Computed values

BiAsSe3 (R3m) | HSE06+SOC | intrinsic charge-carrier density (n_i, 300 K) 8.1e+14 cm^-3 | intrinsic charge-carrier density (n_i, 600 K) 2.6e+17 cm^-3 | intrinsic charge-carrier density (n_i, 900 K) 2.7e+18 cm^-3
AgMnO4 (silver permanganate) (P21/c) | HSE06+SOC | intrinsic charge-carrier density (n_i, 900 K) 1.3e+17 cm^-3
Ba2ZrTaS6 (P21/c) | r²SCAN+SOC (remark: The undoped crystal's own electrons and holes change the coefficient by 10 μV/K or more up to 10²¹ per cm³ at 300 K, up to 10²¹ at 600 K and up to 10²¹ at 900 K, and the second set's often at heavier doping and lower temperature too. Those values, of which some even have their sign reversed, hang on the overlap, and on giving electrons and holes the same relaxation time. r2SCAN can close a real gap. HSE06 gives these bands no gap) | intrinsic charge-carrier density (n_i, 300 K) 1.8e+21 cm^-3 | intrinsic charge-carrier density (n_i, 600 K) 1.8e+21 cm^-3 | intrinsic charge-carrier density (n_i, 900 K) 1.9e+21 cm^-3
Zr2Pd2AlBi (I-42d) | HSE06+SOC | intrinsic charge-carrier density (n_i, 600 K) 2e+17 cm^-3 | intrinsic charge-carrier density (n_i, 900 K) 4e+18 cm^-3
La4YN5 (I4) | HSE06+SOC | intrinsic charge-carrier density (n_i, 600 K) 5.5e+15 cm^-3 | intrinsic charge-carrier density (n_i, 900 K) 2.5e+17 cm^-3
AgAlSnS4 (Imma) | r²SCAN+SOC (remark: The undoped crystal's own electrons and holes change the coefficient by 10 μV/K or more up to 10¹⁹ per cm³ at 900 K, and the second set's often at heavier doping and lower temperature too. Those values hang on the gap, and on giving electrons and holes the same relaxation time. r2SCAN usually makes a gap too narrow. HSE06 gives these bands a gap of 1.41 eV) | intrinsic charge-carrier density (n_i, 600 K) 1.8e+16 cm^-3 | intrinsic charge-carrier density (n_i, 900 K) 6.2e+17 cm^-3
ZnPdPt2O6 (Cmmm) | r²SCAN+SOC (remark: The undoped crystal's own electrons and holes change the coefficient by 10 μV/K or more up to 10¹⁹ per cm³ at 900 K, and the second set's often at heavier doping and lower temperature too. Those values hang on the gap, and on giving electrons and holes the same relaxation time. r2SCAN usually makes a gap too narrow. HSE06 gives these bands a gap of 2.18 eV) | intrinsic charge-carrier density (n_i, 600 K) 3.4e+16 cm^-3 | intrinsic charge-carrier density (n_i, 900 K) 1.5e+18 cm^-3
Sc2S3 (scandium(III) sulfide) (C2/m) | HSE06+SOC | intrinsic charge-carrier density (n_i, 900 K) 7.7e+14 cm^-3
CuSc5S8 (F-43m) | r²SCAN+SOC (remark: The undoped crystal's own electrons and holes change the coefficient by 10 μV/K or more up to 10¹⁸ per cm³ at 900 K, and the second set's often at heavier doping and lower temperature too. Those values hang on the gap, and on giving electrons and holes the same relaxation time. r2SCAN usually makes a gap too narrow. HSE06 gives these bands a gap of 2.09 eV) | intrinsic charge-carrier density (n_i, 600 K) 3e+15 cm^-3 | intrinsic charge-carrier density (n_i, 900 K) 3e+17 cm^-3
BaMgAs2 (Fmm2) | HSE06+SOC | intrinsic charge-carrier density (n_i, 300 K) 5.8e+17 cm^-3 | intrinsic charge-carrier density (n_i, 600 K) 5.3e+18 cm^-3 | intrinsic charge-carrier density (n_i, 900 K) 1.9e+19 cm^-3
SbS2 (C2/m) | HSE06+SOC | intrinsic charge-carrier density (n_i, 900 K) 3.8e+15 cm^-3
CaMoN3 (C2/m) | HSE06+SOC | intrinsic charge-carrier density (n_i, 900 K) 3.5e+16 cm^-3
Sr4As2O (I4/mmm) | HSE06+SOC | intrinsic charge-carrier density (n_i, 900 K) 1.1e+15 cm^-3
ordered Hg0.8Cd0.2Te0.2Se0.8 (I-4m2) | r²SCAN+SOC (remark: The undoped crystal's own electrons and holes change the coefficient by 10 μV/K or more up to 10¹⁹ per cm³ at 300 K, up to 10²⁰ at 600 K and up to 10²⁰ at 900 K, and the second set's often at heavier doping and lower temperature too. Those values, of which some even have their sign reversed, hang on the gap, and on giving electrons and holes the same relaxation time. r2SCAN can close a real gap) | intrinsic charge-carrier density (n_i, 300 K) 2.8e+18 cm^-3 | intrinsic charge-carrier density (n_i, 600 K) 9.4e+18 cm^-3 | intrinsic charge-carrier density (n_i, 900 K) 1.9e+19 cm^-3
AlSnSe2 (I4/mcm) | r²SCAN+SOC (remark: The undoped crystal's own electrons and holes change the coefficient by 10 μV/K or more up to 10²¹ per cm³ at 300 K, up to 10²¹ at 600 K and up to 10²¹ at 900 K, and the second set's often at heavier doping and lower temperature too. Those values, of which some even have their sign reversed, hang on the overlap, and on giving electrons and holes the same relaxation time. r2SCAN can close a real gap. HSE06 gives these bands no gap) | intrinsic charge-carrier density (n_i, 300 K) 1.8e+21 cm^-3 | intrinsic charge-carrier density (n_i, 600 K) 1.8e+21 cm^-3 | intrinsic charge-carrier density (n_i, 900 K) 1.8e+21 cm^-3
rock-salt erbium arsenide | DFT-HSE06 | intrinsic charge-carrier density (n_i, 300 K) 2.7e+20 cm^-3 | intrinsic charge-carrier density (n_i, 600 K) 2.9e+20 cm^-3 | intrinsic charge-carrier density (n_i, 900 K) 3.1e+20 cm^-3
BiAsS3 (Pnma) | r²SCAN+SOC (remark: The undoped crystal's own electrons and holes change the coefficient by 10 μV/K or more up to 10¹⁹ per cm³ at 900 K, and the second set's often at heavier doping and lower temperature too. Those values hang on the gap, and on giving electrons and holes the same relaxation time. r2SCAN usually makes a gap too narrow. HSE06 gives these bands a gap of 1.29 eV) | intrinsic charge-carrier density (n_i, 600 K) 1.7e+16 cm^-3 | intrinsic charge-carrier density (n_i, 900 K) 7.5e+17 cm^-3
ordered Hg0.5Cd0.5Se (Cm) | r²SCAN+SOC (remark: The undoped crystal's own electrons and holes change the coefficient by 10 μV/K or more up to 10¹⁹ per cm³ at 300 K, up to 10¹⁹ at 600 K and up to 10²⁰ at 900 K, and the second set's often at heavier doping and lower temperature too. Those values, of which some even have their sign reversed, hang on the gap, and on giving electrons and holes the same relaxation time. r2SCAN usually makes a gap too narrow. HSE06 gives these bands a gap of 0.54 eV) | intrinsic charge-carrier density (n_i, 300 K) 2e+17 cm^-3 | intrinsic charge-carrier density (n_i, 600 K) 1.6e+18 cm^-3 | intrinsic charge-carrier density (n_i, 900 K) 5e+18 cm^-3
Sc2Se2S (C2/m) | HSE06+SOC | intrinsic charge-carrier density (n_i, 900 K) 1.3e+16 cm^-3
TlCuZrS3 (Cmcm) | r²SCAN+SOC (remark: The undoped crystal's own electrons and holes change the coefficient by 10 μV/K or more up to 10¹⁹ per cm³ at 900 K, and the second set's often at heavier doping and lower temperature too. Those values hang on the gap, and on giving electrons and holes the same relaxation time. r2SCAN usually makes a gap too narrow. HSE06 gives these bands a gap of 1.54 eV) | intrinsic charge-carrier density (n_i, 600 K) 3.1e+16 cm^-3 | intrinsic charge-carrier density (n_i, 900 K) 1.1e+18 cm^-3
Sr3Al2Ge4 (C2/m) | r²SCAN+SOC (remark: The undoped crystal's own electrons and holes change the coefficient by 10 μV/K or more up to 10¹⁹ per cm³ at 300 K, up to 10²⁰ at 600 K and up to 10²⁰ at 900 K, and the second set's often at heavier doping and lower temperature too. Those values, of which some even have their sign reversed, hang on the overlap, and on giving electrons and holes the same relaxation time. r2SCAN can close a real gap. HSE06 gives these bands no gap) | intrinsic charge-carrier density (n_i, 300 K) 1.4e+19 cm^-3 | intrinsic charge-carrier density (n_i, 600 K) 3.2e+19 cm^-3 | intrinsic charge-carrier density (n_i, 900 K) 6.3e+19 cm^-3
ScSb3S6 (P21/m) | r²SCAN+SOC (remark: The undoped crystal's own electrons and holes change the coefficient by 10 μV/K or more up to 10¹⁸ per cm³ at 900 K, and the second set's often at heavier doping and lower temperature too. Those values hang on the gap, and on giving electrons and holes the same relaxation time. r2SCAN usually makes a gap too narrow. HSE06 gives these bands a gap of 1.38 eV) | intrinsic charge-carrier density (n_i, 600 K) 9.3e+15 cm^-3 | intrinsic charge-carrier density (n_i, 900 K) 3.8e+17 cm^-3
chalcopyrite MgSiAs2 (I-42d) | HSE06+SOC | intrinsic charge-carrier density (n_i, 900 K) 5.9e+14 cm^-3
InAsS (P21/m) | HSE06+SOC | intrinsic charge-carrier density (n_i, 300 K) 2.9e+19 cm^-3 | intrinsic charge-carrier density (n_i, 600 K) 5.5e+19 cm^-3 | intrinsic charge-carrier density (n_i, 900 K) 9.1e+19 cm^-3